formula; symmetry; case; method; remark; result
In₄AlP₃As₂; I4̄m2, tetragonal; -; MACE-MPA-0 (machine-learned potential); -; "stiffness matrix element C44 39.59 GPa; polycrystalline Poisson's ratio ν (Hill average) 0.316; empirically estimated Vickers hardness 4.149 GPa; longitudinal wave velocity of the polycrystalline aggregate 4.733 km s⁻¹; transverse acoustic velocity vT in polycrystalline form 2.454 km s⁻¹; θD from the mean sound velocity 274.2 K"
LuHgSn2; P4/nmm; -; PET-OMAD-S (machine-learned potential); -; "stiffness matrix element C44 26.31 GPa; polycrystalline Poisson's ratio ν (Hill average) 0.324; longitudinal wave velocity of the polycrystalline aggregate 3.030 km s⁻¹; transverse acoustic velocity vT in polycrystalline form 1.545 km s⁻¹; θD from the mean sound velocity 180.2 K"
CrCo8; I4/mmm; -; MEAM (force field); -; "stiffness matrix element C44 91.19 GPa; polycrystalline Poisson's ratio ν (Hill average) 0.325; longitudinal wave velocity of the polycrystalline aggregate 5.853 km s⁻¹; transverse acoustic velocity vT in polycrystalline form 2.982 km s⁻¹; θD from the mean sound velocity 446.3 K"
AuGa₂PSe₂; I4̄m2, tetragonal; -; PET-OMAD-S (machine-learned potential); -; "stiffness matrix element C44 36.45 GPa; polycrystalline Poisson's ratio ν (Hill average) 0.332; longitudinal wave velocity of the polycrystalline aggregate 4.056 km s⁻¹; transverse acoustic velocity vT in polycrystalline form 2.032 km s⁻¹; θD from the mean sound velocity 239.5 K"
LiZr₂Mo; P4/mmm, tetragonal; -; PET-OMat-S (machine-learned potential); -; "stiffness matrix element C44 17.41 GPa; polycrystalline Poisson's ratio ν (Hill average) 0.330; longitudinal wave velocity of the polycrystalline aggregate 3.803 km s⁻¹; transverse acoustic velocity vT in polycrystalline form 1.916 km s⁻¹; θD from the mean sound velocity 237.1 K"
ZrCo₇; Fm3̄m, cubic; on the lattice of ZrIr7; PBEsol; -; "stiffness matrix element C44 50.23 GPa; highest spin moment of any atom 2.014 μB; polycrystalline Poisson's ratio ν (Hill average) 0.217; longitudinal wave velocity of the polycrystalline aggregate 3.821 km s⁻¹; transverse acoustic velocity vT in polycrystalline form 2.297 km s⁻¹; θD from the mean sound velocity 309.3 K"
LuBiO₃; R3c, rhombohedral; -; PBEsol+D3(BJ); -; "stiffness matrix element C44 48.61 GPa; polycrystalline Poisson's ratio ν (Hill average) 0.334; longitudinal wave velocity of the polycrystalline aggregate 4.349 km s⁻¹; transverse acoustic velocity vT in polycrystalline form 2.174 km s⁻¹; θD from the mean sound velocity 297.1 K"
Nb₄Zn₃; P6/mmm, hexagonal; -; PBEsol; -; "stiffness matrix element C44 83.52 GPa; polycrystalline Poisson's ratio ν (Hill average) 0.261; longitudinal wave velocity of the polycrystalline aggregate 5.941 km s⁻¹; transverse acoustic velocity vT in polycrystalline form 3.381 km s⁻¹; θD from the mean sound velocity 446.8 K"
VWFe₂Co₈; P4̄m2, tetragonal; -; MACE-MPA-0 (machine-learned potential); -; "stiffness matrix element C44 115.5 GPa; polycrystalline Poisson's ratio ν (Hill average) 0.306; longitudinal wave velocity of the polycrystalline aggregate 6.228 km s⁻¹; transverse acoustic velocity vT in polycrystalline form 3.294 km s⁻¹; θD from the mean sound velocity 482.1 K"
Sr2CdZnO2Se2; P3m1; -; MACE-MPA-0 (machine-learned potential); -; "stiffness matrix element C44 18.89 GPa; polycrystalline Poisson's ratio ν (Hill average) 0.309; longitudinal wave velocity of the polycrystalline aggregate 3.900 km s⁻¹; transverse acoustic velocity vT in polycrystalline form 2.052 km s⁻¹; θD from the mean sound velocity 242.1 K"
Mn5W4; P-3m1; -; PET-OMat-S (machine-learned potential); -; "stiffness matrix element C44 69.93 GPa; polycrystalline Poisson's ratio ν (Hill average) 0.327; longitudinal wave velocity of the polycrystalline aggregate 4.798 km s⁻¹; transverse acoustic velocity vT in polycrystalline form 2.433 km s⁻¹; θD from the mean sound velocity 341.7 K"
Li2NbVS4; P-6m2; -; PET-OMat-S (machine-learned potential); -; "stiffness matrix element C44 46.34 GPa; polycrystalline Poisson's ratio ν (Hill average) 0.241; longitudinal wave velocity of the polycrystalline aggregate 6.332 km s⁻¹; transverse acoustic velocity vT in polycrystalline form 3.701 km s⁻¹; θD from the mean sound velocity 493.1 K"
Mo3GaC2; P63/mmc; -; PET-OMAD-S (machine-learned potential); -; "stiffness matrix element C44 131.3 GPa; polycrystalline Poisson's ratio ν (Hill average) 0.315; longitudinal wave velocity of the polycrystalline aggregate 6.154 km s⁻¹; transverse acoustic velocity vT in polycrystalline form 3.196 km s⁻¹; θD from the mean sound velocity 464.5 K"
TiAl₈; I4/mmm, tetragonal; -; EAM (force field); -; "stiffness matrix element C44 26.19 GPa; polycrystalline Poisson's ratio ν (Hill average) 0.342; longitudinal wave velocity of the polycrystalline aggregate 5.697 km s⁻¹; transverse acoustic velocity vT in polycrystalline form 2.792 km s⁻¹; θD from the mean sound velocity 364.2 K"
BaPbBr; R-3m; -; r²SCAN+D3(BJ); -; "stiffness matrix element C44 20.63 GPa; polycrystalline Poisson's ratio ν (Hill average) 0.316"
SrPdCuZn; R3m; -; PET-OMat-S (machine-learned potential); -; "stiffness matrix element C44 11.77 GPa; polycrystalline Poisson's ratio ν (Hill average) 0.314; longitudinal wave velocity of the polycrystalline aggregate 3.493 km s⁻¹; transverse acoustic velocity vT in polycrystalline form 1.818 km s⁻¹; θD from the mean sound velocity 216.0 K"
MgTiFe₄; F4̄3m, cubic; -; PBEsol; doubtful; "stiffness matrix element C44 105.2 GPa; highest spin moment of any atom 1.543 μB; magnetocrystalline anisotropy K per atom (K > 0 for an easy axis) 0.000 meV atom⁻¹; magneto-crystalline anisotropy energy (MAE) per volume (positive values favour an easy axis) 0.000 MJ/m³; orbital moment of the most magnetic element 0.035 μB; polycrystalline Poisson's ratio ν (Hill average) 0.264"
Fe5InAl4; P4/mmm; -; SevenNet-l3i5 (machine-learned potential); -; "stiffness matrix element C44 105.1 GPa; polycrystalline Poisson's ratio ν (Hill average) 0.308; longitudinal wave velocity of the polycrystalline aggregate 6.652 km s⁻¹; transverse acoustic velocity vT in polycrystalline form 3.503 km s⁻¹; θD from the mean sound velocity 500.2 K"
MnFe₃Ni₁₂; P4/mmm, tetragonal; -; PET-OMat-S (machine-learned potential); -; "stiffness matrix element C44 133.9 GPa; polycrystalline Poisson's ratio ν (Hill average) 0.262; longitudinal wave velocity of the polycrystalline aggregate 5.801 km s⁻¹; transverse acoustic velocity vT in polycrystalline form 3.295 km s⁻¹; θD from the mean sound velocity 489.1 K"
ordered Hf₀.₇₅Ti₀.₂₅Fe; P4/mmm, tetragonal; -; SevenNet-l3i5 (machine-learned potential); -; "stiffness matrix element C44 28.49 GPa; polycrystalline Poisson's ratio ν (Hill average) 0.397; longitudinal wave velocity of the polycrystalline aggregate 4.583 km s⁻¹; transverse acoustic velocity vT in polycrystalline form 1.895 km s⁻¹; θD from the mean sound velocity 260.0 K"
ordered Cd₀.₂Hg₀.₈Te; I4̄, tetragonal; -; r2SCAN; -; "stiffness matrix element C44 19.99 GPa; polycrystalline Poisson's ratio ν (Hill average) 0.346; longitudinal wave velocity of the polycrystalline aggregate 2.837 km s⁻¹; transverse acoustic velocity vT in polycrystalline form 1.376 km s⁻¹; θD from the mean sound velocity 140.0 K"
MgIn₂SiO₆; R3̄, rhombohedral; on the lattice of MgY2SiO6; MACE-MPA-0 (machine-learned potential); -; "stiffness matrix element C44 70.24 GPa; polycrystalline Poisson's ratio ν (Hill average) 0.266; longitudinal wave velocity of the polycrystalline aggregate 6.567 km s⁻¹; transverse acoustic velocity vT in polycrystalline form 3.709 km s⁻¹; θD from the mean sound velocity 558.9 K"
Sc2PdAg; Fm-3m; -; PBEsol; -; "stiffness matrix element C44 41.70 GPa; polycrystalline Poisson's ratio ν (Hill average) 0.364; longitudinal wave velocity of the polycrystalline aggregate 4.682 km s⁻¹; transverse acoustic velocity vT in polycrystalline form 2.165 km s⁻¹; θD from the mean sound velocity 275.3 K"
BiIn₂FeO₆; R3, rhombohedral; -; PBEsol; not the ground state; "stiffness matrix element C44 51.30 GPa; highest spin moment of any atom 3.848 μB; polycrystalline Poisson's ratio ν (Hill average) 0.351; longitudinal wave velocity of the polycrystalline aggregate 5.451 km s⁻¹; transverse acoustic velocity vT in polycrystalline form 2.612 km s⁻¹; θD from the mean sound velocity 373.1 K"